Within r²SCAN+rVV10, rhombohedral Bi2Se3 [R-3m] is found to have a ρ$_{calc}$ of 7.48 g/cm³, an energy above the convex hull of competing phases of -72 meV/atom and an E$_{coh}$ per atom of 3.08 eV/atom. Experiment gives it a density of 7.51 g/cm³ (298 K) and a cohesive energy of 2.62 eV per atom (heats of formation). Fe2NiPt [P4/mmm] was studied in r²SCAN with spin-orbit coupling in second variation, where its orbital magnetic moment of the most magnetic atom (r2SCAN) equals 0.054 Bohr magnetons.